crystal & symmetry & case & functional & remark & result \\
\hline
SrNi2Sb2 & P4/nmm, No. 129 & - & PBEsol+DMFT & - & largest lasting moment of a d shell in the paramagnet 0.101 μB; largest instantaneous moment of a d shell 0.951 μB; mass enhancement of the quasiparticles 1.326 \\
rock-salt InN & Fm-3m & Pd substituting for In, 12.5% Pd & PBEsol+DMFT & - & largest lasting moment of a d shell in the paramagnet 0.118 μB; largest instantaneous moment of a d shell 1.037 μB \\
CrW5B8 & C2, No. 5 & - & PBEsol+DMFT & - & largest lasting moment of a d shell in the paramagnet 0.530 μB; largest instantaneous moment of a d shell 2.000 μB; mass enhancement of the quasiparticles 1.171 \\
CoNi2 & C2/c, No. 15 & - & PBEsol+DMFT & - & largest lasting moment of a d shell in the paramagnet 1.219 μB; largest instantaneous moment of a d shell 1.735 μB; mass enhancement of the quasiparticles 2.732 \\
Fe3Ga2 & R-3m, No. 166 & - & PBEsol+DMFT & - & largest lasting moment of a d shell in the paramagnet 1.511 μB; largest instantaneous moment of a d shell 2.204 μB; mass enhancement of the quasiparticles 3.854 \\
Ti4Cu2O & Fd-3m, No. 227 & Ag-on-Ti substitution (6-fold site), on 1 of 16 sublattice sites & PBEsol+DMFT & - & largest lasting moment of a d shell in the paramagnet 0.453 μB; largest instantaneous moment of a d shell 1.690 μB \\
Ag2B2MnO6 & R-3, No. 148 & Ge-on-B substitution, on 1 of 8 sublattice sites & PBEsol+DMFT & - & largest lasting moment of a d shell in the paramagnet 3.924 μB; largest instantaneous moment of a d shell 4.000 μB \\
ScMnO3 & P21/c & S substituting for O (site 1 of 3), 1 in 24 & PBEsol+DMFT & not the ground state & largest lasting moment of a d shell in the paramagnet 3.922 μB; largest instantaneous moment of a d shell 4.019 μB \\